First-principles data

Compound & System & Method & Remark & Result \\
\hline
surface-hydroxylated anatase TiO$_2$(001) (4.7 OH_t/nm²) & surface O atom (bonded to Ti, and to Ti of the adsorbate; level with the adsorbate-free surface's top heavy atom; one of 2 alike) beside the adsorbed product of the step O-H* + O-TiBr3* → (O)2TiBr2* + HBr (earlier: TiBr4 binds at O-H and loses Br as HBr), surface coverage 0.78 nm⁻² & HSE06 ΔSCF on r2SCAN+rVV10 geometries & its lab check passed, but had no case like this; the real surface's full reconstruction is left out; the product may have lower forms & O 1s BE (vs. E$_{vac}$ of the adsorbate-free surface, one-point calibration to experiment) 536.06 eV; ΔBE(O 1s) vs. the substrate peak 0.30 eV \\
amorphous SiO2 with 4.1 OH per nm² & surface O atom (bonded to Si, and to Al of the adsorbate; 0.1 Å above the adsorbate-free surface's top heavy atom) beside the adsorbed product of the step O-H* + AlMe2(OiPr) → O-AlMe(OiPr)* + CH4, coverage 0.69 per nm² & r2SCAN ΔSCF on r2SCAN+rVV10 geometries & its lab check passed, but had no case like this; one small patch, and a learned potential made the glass; the surface is metastable, as it has a lower form; the product may have lower forms & O 1s BE (vs. E$_{vac}$ of the adsorbate-free surface, one-point calibration to experiment) 537.08 eV; ΔBE(O 1s) vs. the substrate peak -1.13 eV; ΔBE_initial(O 1s) vs. substrate peak -1.18 eV; final-state relaxation term in BE(O 1s) − BE(substrate O 1s) 0.05 eV \\